Calculated properties

| compound | symmetry | case | functional | remark | spin population summed over all N atoms [electrons] | spin population summed over all Sb atoms [electrons] | spin population summed over all Si atoms [electrons] |
|---|---|---|---|---|---|---|---|
| beta-Si3N4 | P6_3/m, No. 176 | Sb_N center, net charge -1, electron spin 1/2, host N site with 3 bonds to Si averaging 1.74 Å, symmetry close to Cs | r²SCAN on HSE06 geometries | this charge is never the stable one | 0.38 | 0.00 | 0.62 |